Compound	Symmetry	System	Method	Remark	Result
the reaction Ir(acac)(CO)2* → Ir(acac)(CO)* + CO* on Ir(111) precovered with 15.5 Zn per nm²	-	1.61 nm² cell, acac: acetylacetonate	rev-vdW-DF2	-	breaking Ir-C bond distance at the TS 3.02 Å; TS imaginary mode frequency with a frozen slab (absolute value) 30 1/cm; net adsorbate charge at the transition state from Bader analysis -0.76 e; ΔZPE‡ (forward) -0.09 eV
amorphous multicomponent oxide with In, Ga and Zn cations in a mole ratio of 5:1:6	-	Zn atom (bonded to 3 O at 1.88 to 1.89 Å), quenched sample no. 5, free of defects	LAK on r2SCAN geometries	such values missed their lab check; a learned potential made the glass	QCC C_Q for Zn-67 58.7 MHz
wurtzite AlN	P63mc	C on N's site next to interstitial H, charge +1, Cs symmetry, local vibrational mode: the 2nd highest of 2, a bend or wag of H across its bond to C	RPBE at r2SCAN's lattice	may lie within the host's longitudinal optical band	harmonic frequency 892 1/cm
gaseous V(NEtMe)4	-	name: tetrakis(ethylmethylamido)vanadium	G0W0@ωB97X-D3(BJ)//ωB97X-D3(BJ)	not checked against measurements	BE of occupied level 13 (levels counted from the highest, degeneracies grouped) 13.9 eV; BE of occupied level 14 (levels counted from the highest, degeneracies grouped) 14.4 eV; BE of occupied level 15 (levels counted from the highest, degeneracies grouped) 15.3 eV; BE of occupied level 16 (levels counted from the highest, degeneracies grouped) 15.6 eV; BE of occupied level 17 (levels counted from the highest, degeneracies grouped) 15.8 eV; BE of occupied level 18 (levels counted from the highest, degeneracies grouped) 16.2 eV
the aqueous reaction HF + Ge(GeH3)(OGeH3)3 → GeF(OGeH3)3 + GeH4	-	undissociated molecules at 1 mol/L in pure water, no explicit solvent	r2SCAN-D4/SMD//B3LYP-D4	checked against only a few measurements; the continuum hydrates HF too weakly	ΔG_rxn at 25 °C -41.0 kJ mol⁻¹
clean Pt(111)	-	surface Pt atom (bonded to 9 Pt, and to B of the adsorbate; 0.1 Å above the adsorbate-free surface's top heavy atom; one of 2 alike) beside the adsorbed product of the step BCl3 → BCl2* + Cl*, coverage 0.94 × 10¹⁴ cm⁻²	r2SCAN ΔSCF on r2SCAN+rVV10 geometries	its lab check passed, but had no case like this; the program warned about the relaxation's electronic state; the product may have lower forms	Pt 4f7/2 binding energy (referenced to the Fermi level, calibrated to one measured line) 71.26 eV; Pt 4f7/2 chemical shift referenced to the substrate's own Pt 4f7/2 line 0.20 eV; initial-state component of the Pt 4f7/2 binding energy shift with respect to the substrate line -0.22 eV; final-state contribution to the Pt 4f7/2 core-level shift relative to the substrate peak 0.42 eV
θ-Al2O3	C2/m	substitutional Hf on the Al site adjacent to substitutional Mg on the Al site, charge -1, spin 1/2, on the Al site with 6 O at a mean 1.93 Å and the Al site with 6 O at a mean 1.93 Å, about C1 symmetry, nucleus: Hf with 6 O at 2.05 to 2.26 Å, part of the defect and with the most spin	HSE	-	net spin within the atom's Voronoi cell 0.416 electrons; net s-electron spin within the atom's projector augmented-wave sphere 0.008 electrons; N_p↑ − N_p↓ in the atom's PAW sphere 0.006 electrons; d-orbital spin population in the atom's PAW sphere 0.326 electrons
Co4 adsorbed on NH2-terminated α-cristobalite SiO2(101) with 4.9 groups per nm²	-	no reaction with the surface	GGA-PBEsol	the same calculation in r2SCAN+rVV10 missed its lab check; may include a change of the surface itself; rests on an intact structure that is metastable against reacting with the surface; the surface is metastable, as it has a lower form; the flat form isn't level	heaped or upright minus flat-lying energy difference 0.04 eV
Fe4 cluster on Mo(110)	-	most favorable adsorption geometry found, cluster unreacted with the surface	r2SCAN+rVV10	this method missed its lab check	E_b = [n E_adatom/slab − E_cluster/slab − (n − 1) E_slab]/n 0.29 eV; binding energy of one atom to the rest of the adsorbed cluster, relative to an isolated adatom (positive if bound) 0.44 eV; energy per metal atom referenced to the bulk phase of the metal 0.37 eV; per-atom atomisation energy of the adsorbed cluster into gas-phase atoms, leaving the clean slab 4.52 eV; energy required to break up into separate 2- and 2-atom clusters on the surface 0.61 eV
reaction Ni(CH2CHCH2)(Cp)* → Ni(CH2CHCH2)* + (Cp)* on Si-terminated NiSi2(111) precovered with 5.2 CH3 per nm²	-	cell cross-section 1.15 nm^2	rev-vdW-DF2	DFT didn't follow the whole path	breaking Ni-C bond distance at the TS 2.08 Å; TS imaginary mode frequency with a frozen slab (absolute value) 65 1/cm; net adsorbate charge at the transition state from Bader analysis -0.75 e; ΔZPE‡ (forward) -0.07 eV
clean GaN(10-10)	-	surface N atom (bonded to 3 Ga, and to Pt of the adsorbate; level with the adsorbate-free surface's top heavy atom) beside intact adsorbed Pt(MeCp)Me3, coverage 1.01 × 10¹⁴ cm⁻²	HSE06 ΔSCF on r2SCAN+rVV10 geometries	its lab check passed, but had no case like this; partly dissociated, with a bond stretched by over 18%; at best metastable, as a reacted form is lower	N 1s BE (vs. E_vac of the adsorbate-free surface, one-point calibration to experiment) 401.52 eV; N 1s chemical shift referenced to the substrate's own N 1s line -0.27 eV
SiH3Cl* → SiH3* + Cl* on NiSi(111) (Ni/Si-terminated) with 1.9 nm⁻² of preadsorbed acetylacetonate	-	1.54 nm² cell, acac: acetylacetonate	r2SCAN+rVV10//rev-vdW-DF2	the same calculation in rev-vdW-DF2 missed its lab check on clean surfaces' barriers; the clean surface was searched harder than the layer; getting through the layer probably has a higher barrier; the clean surface's cell may differ in width; it binds differently on the clean surface	E_TS(covered) − E_TS(clean), both relative to the gas phase -0.49 eV
amorphous multicomponent oxide with In, Ga and Zn cations in a mole ratio of 1:4:1	-	O atom (bonded to 2 In and 1 Ga; 3.74 Å from the defect) at an O vacancy (charge +2; the missing O was bonded to 1 In and 2 Ga; nearest metals Ga at 2.1 Å, In at 2.1 Å, Ga at 2.6 Å, Ga at 3.0 Å and In at 3.5 Å)	LAK on r2SCAN geometries	such values missed their lab check; a learned potential made the glass	¹⁷O QCC (C_Q) 3.18 MHz
antipolar o-ZrO2 (001) film (Pbca, freestanding, 6 cation layers thick)	-	indices based on a 10.1 × 5.3 × 5.1 Å unit cell, no adsorbates, 2 La_Zr + 1 V_O per 53 Å² cell, dopants at the slab center	one-shot HSE06 on r2SCAN+rVV10 orbitals and geometries	not checked against measurements; the doped film is only metastable	solution energy (hexagonal La2O3 consumed, monoclinic ZrO2 formed) 0.301 eV per La
rhombohedral Sb2Te3	-	substitutional K on the Sb site	DD-RSH-CAM	a further charge may be stable; this method missed its lab check	highest stable charge state 0.00 e; q_min (lowest stable charge state) -2 e
clean Cu(100)	-	ordered monolayer of the sulfonic acid C6H6O3S (R-SO3H → RSO3* + ½ H2, R = phenyl), coverage 4.51 molecules nm⁻², 2 per surface cell	optB88-vdW on rev-vdW-DF2 geometries	not checked against measurements; noisy by about 0.05 eV	substrate workfunction (WF) before SAM deposition 4.83 eV
bare, distorted (100) surface of cubic TaN	-	C atom (bonded to O and W, and to 2 Ta of the surface; one of 2 alike) of intact adsorbed W(CO)6, coverage 0.65 × 10¹⁴ cm⁻²	r2SCAN ΔSCF on r2SCAN+rVV10 geometries	its lab check passed, but had no case like this; the thin slab distorts; the surface is metastable, as it has a lower form; a lower magnetic state wasn't used; the slab is probably too thin, so it may be 0.4 eV off	C 1s binding energy (referenced to the Fermi level, calibrated to one measured line) 284.45 eV
IrSi	Pnma	bound P–vacancy pair, with the vacancy on the Ir site,, P adjacent to 5 Ir, after one Si hops from its regular site into the Ir vacancy	RPBE on rescaled r2SCAN geometries	not checked against measurements; the lowest interstitial has a host atom off its site, which may take a high barrier to reach; in the undisturbed crystal it would dissolve less, bind to vacancies more strongly and perhaps move faster	interstitial P–vacancy binding energy without zero-point correction (positive = attractive) 1.79 eV; P–vacancy binding energy (relative to interstitial P, positive for attraction, with r2SCAN ZPE correction) 1.79 eV
clean (001) face of HfO2 in the monoclinic phase	-	surface O atom (bonded to 2 Hf, and to Si of the adsorbate; level with the adsorbate-free surface's top heavy atom) beside reacted Si2H6 (split into H5Si2 (on Hf and O) and H (on Hf)), coverage 0.95 × 10¹⁴ cm⁻²	r2SCAN ΔSCF on r2SCAN+rVV10 geometries	its lab check passed, but had no case like this; the surface is metastable, as it has a lower form; other products may be lower	O 1s BE (vs. E_vac of the adsorbate-free surface, one-point calibration to experiment) 537.29 eV; O 1s chemical shift referenced to the substrate's own O 1s line 1.25 eV; initial-state component of the O 1s binding energy shift with respect to the substrate line 0.69 eV; final-state contribution to the O 1s core-level shift relative to the substrate peak 0.56 eV
C-type Y2O3	-	Y vacancy defect, Y sublattice position coordinated by 6 O atoms, mean separation 2.28 Å, total spin magnetization 3 μB (charge state +2), 2 μB (charge state +1)	r²SCAN	the spin is unsure; one charge would lose its carrier to a band; the host also self-traps holes; such energies were too low in their lab check	Franck-Condon photoionization energy for hole release from charge +2 0.63 eV
amorphous In2O3	-	In atom (bonded to 6 O; 3.79 Å from the defect) at an O vacancy holding one H (charge +1; as H on metal; the missing O was bonded to 4 In; nearest metals In at 2.1 Å, In at 2.1 Å, In at 2.4 Å, In at 2.5 Å and In at 3.5 Å)	r²SCAN	such values missed their lab check, which had only other elements; a learned potential made the glass	¹¹⁵In NQCC (C_Q) 171 MHz; η (EFG) 0.15
bare InP(110)	-	band of the antisymmetric C-H stretch of CH3 bonded to N (the higher in wavenumber of 2 such; 2 modes per cell) at the reacting site after the step SiMe3(NMe2) → SiMe3* + NMe2*, supercell cross-section 1.5 nm²	GGA-PBEsol	the product may have lower forms	mean length of the bonds involved in the stretch 1.107 Å
adlayer of CuCp on Al/Cu-terminated θ-CuAl2(101)	-	cell cross-section 1.41 nm^2	optB88-vdW//rev-vdW-DF2	not checked against measurements; at best metastable in rev-vdW-DF2; lies above a mixture of thinner and denser layers in rev-vdW-DF2	E_f per adsorbate at 2.1 nm⁻² (average, referenced to Cu(s), CH4(g) and H2(g)) 5.26 eV
gas-phase formation of SiCl2(OCH3)2 and H2 from SiHCl2OCH3 and CH3OH by protonolysis	-	-	CCSD(T)//ωB97X-D3(BJ)	-	molar reaction enthalpy Δ_rH at T = 298 K -106.9 kJ mol⁻¹
substitutional Nb at the Co site 0.1 Å below the Co/Si-terminated CoSi(100) surface	-	-	RPBE on rescaled rev-vdW-DF2 geometries	the same calculation in rev-vdW-DF2 missed its lab check on pure metals	energy of the impurity at this site relative to the same kind of site 4.3 Å deep (negative means more stable here) -1.37 eV
hydrolysis of GeH(SiH3)(OH)–SiH3 (a cluster mimicking SiGe) at the Ge–Si bond promoted by NH3(aq)	-	3 additional explicit water molecules, 1 M etchant, direct pathway without an adduct, not the lowest path found	PBE0-D3(BJ)/SMD//B3LYP-D4	this method missed its lab check; ωB97M-V's barriers for Ge and SiGe are far above those from measured etch rates	Gibbs energy of activation at 25 °C taken as the largest increase from the reactants or any preceding minimum 118.2 kJ mol⁻¹
amorphous multicomponent oxide with In, Ga and Zn cations in a mole ratio of 1:3:6	-	O atom (bonded to 1 Ga and 3 Zn; 3.64 Å from the defect) at an O vacancy holding one H (charge +1; as H on metal; the missing O was bonded to 1 Ga and 3 Zn; nearest metals Ga at 1.8 Å, Zn at 2.0 Å, Zn at 2.3 Å, Zn at 2.8 Å and Ga at 3.4 Å)	r²SCAN	not checked against measurements; a learned potential made the glass; without the cell's charged background, about 0.2 eV higher per unit of positive charge; with the core hole its sign may differ	O 1s XPS binding energy shift (initial-state approximation) referenced to the mean of all O sites in the defect-free film 0.25 eV; O 1s BE shift (initial state only, same atom, defective minus pristine) 0.18 eV
aqueous cleavage of the Si-O bond of Si(CH2OH)(OH)2-OSiH3 (a cluster model of a low-k film or a silane's monolayer) by water (helped by H3PO4)	-	3 additional explicit H₂O, etchant at 1 mol L⁻¹, associative reaction path	ωB97M-V/C-PCM//B3LYP-D4	this method missed its lab check	Gibbs energy of activation at 25 °C taken as the largest increase from the reactants or any preceding minimum 77.4 kJ mol⁻¹; log10 of the reaction rate per bond in 1/s from the Eyring equation at 25 °C with 1 M etchant -0.8
hydrogen-passivated (2×1) reconstruction of the silicon (001) surface, outside the reaction site	-	reaction Si2H5* + H* → SiH2* + SiH4(g) (elimination from an adsorbed fragment; the group's SiH3 leaves with the other site's H, and its Si atom bonds to that site) at the two atoms of one dimer (Si-Si2H5 and Si-H), periodic surface cell, 2.36 nm²	rev-vdW-DF2//r2SCAN+rVV10	not checked against measurements	E_a,fwd, largest local-minimum-to-saddle rise 2.52 eV; reverse activation energy, taken as the largest rise from a minimum to a saddle point 1.45 eV
the aqueous cleavage of the Ge-O bond of Ge(OGeH3)2(OH)-OGeH3 (a cluster model of GeO2) by HCl	-	3 further explicit waters, etchant at 1 mol/L, its parts already together, associative path	LC-ωPBE-D3(BJ)/SMD//B3LYP-D4	this method missed its lab check	Gibbs energy of activation at 25 °C taken as the largest increase from the reactants or any preceding minimum 28.7 kJ mol⁻¹; log10 of the pseudo-first-order Eyring rate constant per bond in s⁻¹ at 25 °C and 1 mol/L preassociated etchant 7.8
Ge-I	-	substitutional Y impurity, at the measured lattice, charge 0, spin 1/2, about C3v symmetry, nucleus: Ge with 3 Ge at 2.41 to 2.61 Å and 1 Y at 2.69 Å, 3.51 Å from the atom with the most spin, mean of 3 alike	PBEsol on HSE06 geometries	this charge is never the stable one; probably depends on the cell's size; sensitive to the k-mesh; the isotropic part lacks core polarization	isotropic ⁷³Ge hyperfine constant -14.6 MHz; ⁷³Ge dipolar hyperfine constant T (A∥ = a_iso + 2T) -1.95 MHz
monoclinic ZrO2	P21/c	Ta on Zr's site, charge 0, spin 1/2, about C1 symmetry, nucleus: Zr with 7 O at 2.06 to 2.27 Å, 3.47 Å from the atom with the most spin	PBEsol on HSE06 geometries	-	net spin within the atom's Voronoi cell 0.029 electrons